Simulation summary

formula  space group  system  functional  remark  result
monoclinic gallia  -  Os_Ga, charge +2, spin 3/2, on the Ga site with 6 O at a mean 2.00 Å, about Cs symmetry, nucleus: Ga with 6 O at 1.90 to 2.19 Å, 3.17 Å from the atom with the most spin, mean of 2 alike  r²SCAN on HSE06 geometries  the isotropic part lacks core polarization; in a test radical the isotropic part was over 25% off the all-electron value  isotropic hyperfine parameter a(⁶⁹Ga) 25.6 MHz; axial hyperfine coupling constant b of ⁶⁹Ga (with A∥ = a + 2b) 1.29 MHz
freestanding Hf₀.₅Zr₀.₅O₂ membrane with (1̄11) faces and 6 cation layers, derived from the monoclinic P21/c polymorph  -  Hf and Zr in alternate planes, with 2 H2O taken up on each face, doped with 2 La for Hf and 1 O vacancy per 44 Å² cell, dopants in the middle layers  r²SCAN+rVV10  not checked against measurements  effective coordination number averaged over La sites 6.6; average bond length around lanthanum 2.407 angstrom; average q_Bader(La) 2.12 e; distance between the two closest La atoms 3.64 angstrom; d_min(La–V_O) 1.63 angstrom; avg. bond-vector change (far from dopants) 0.06 angstrom
CH2NCH adsorbed on Si-terminated IrSi(011) (axes b < a < c) precovered with 7.6 Si per nm²  -  1.57 nm² cell  rev-vdW-DF2  this method missed its lab check on clean surfaces  formation energy relative to CH₄(g), NH₃(g) and H₂(g) 1.50 eV; coverage-induced change in adsorption energy from the clean surface (positive if weaker) -1.05 eV
amorphous Si₂N₂O surface with 1.7 NH₂/nm², 3.4 OH/nm² and 3.4 NH/nm²  -  etch step (*NH)2(*O)SiF + HF(g) + NH3(g) → (*NH)(*O)SiF2 + *NH2 + NH3(g) (HF breaking the Si-N back bond, with NH3 as the proton's relay), Si–F = 1.59 Å, Si–O = 1.64 Å and Si–N = 1.69/1.71 Å at the reacting Si before scission of its 1.71 Å bond, 1.18 nm² supercell  transition-state theory on RPBE//r²SCAN+rVV10  r2SCAN+rVV10 missed its lab check on barriers; a higher saddle may lie on the way; a proton is already shared or passed in the adsorbed state; its edge-sharing tetrahedra may be unusually reactive; one patch of a glass that a learned potential made; one site of one small amorphous model; the surface is metastable, as it has a lower form  log10 k (k in s⁻¹, reaction from the adsorbed state, 25 °C) -1.7; log10 k (k in s⁻¹, reaction from the adsorbed state, 250 °C) 4.1
zincblende gallium(III) arsenide  No. 216  Mo_Ga, total spin moment of 2 μB in the +1 charge state and 1 μB in the 0 charge state  DD-r²SCAN  the spin is unsure; such values missed their lab check  vertical emission energy for recombination of a conduction band electron with the defect in charge state +1 0.40 eV; E_abs for electron photoemission to the conduction band from q = 0 (vertical) 0.54 eV; vertical emission energy for radiative capture of a hole by the defect in charge state 0 0.81 eV; vertical photoionization energy for hole emission from charge state +1 0.95 eV
CH₃CH₂OH on the (0001) face of ruthenium precovered by 1,3-cyclohexadiene at 1.9 per nm²  -  1.59 nm² cell, chd: 1,3-cyclohexadiene  rev-vdW-DF2  this method missed its lab check on clean surfaces; the clean surface's cell may differ in width  coverage-induced change in adsorption energy from the clean surface (positive if weaker) 0.16 eV
cobalt metal  No. 225  [010]-oriented step edge on the (100) face, obtained from the unreconstructed stepped (301) surface with single-layer steps and 5.2 Å terraces  r²SCAN+rVV10 on rescaled PBEsol geometries  such dipoles came out smaller than the few measured ones  dipole moment per step-edge period μ_step (positive for a work function decrease) 0.060 D
In-Ga-O in the amorphous phase (In:Ga at. ratio 1:2)  -  In atom (bonded to 6 O; 3.35 Å from the defect) at interstitial H (charge -1; as H on metal; nearest metals Ga at 1.7 Å, Ga at 1.9 Å, In at 3.3 Å, Ga at 3.4 Å and Ga at 3.4 Å)  DFT (r2SCAN)  such values missed their lab check, which had only other elements; a learned potential made the glass; usually not the lowest form at this charge; the sign means little, as η is near 1  ¹¹⁵In nuclear quadrupole coupling constant (C_Q) -207 MHz; quadrupole asymmetry parameter η 0.97